Calculated properties

HSE06 predicts that Sb occupying the Si site at the SiO2/Si(111) boundary, graded model (1.95×10¹⁴ cm⁻²) (remark: a nearly equal site gives another shift; includes band bending; an idealized interface; this method failed its lab check) has an upward shift of the SiO2 band edges relative to silicon caused by the dopant of -0.75 eV. r2SCAN predicts that B replacing Ge or Si at the interface between Ge and the Si(001) substrate (1.69×10¹⁴ cm⁻²) has a segregation energy relative to bulk silicon of -0.35 eV, a segregation energy relative to bulk germanium of 0.11 eV and a partitioning energy (bulk Ge minus bulk Si) of -0.46 eV.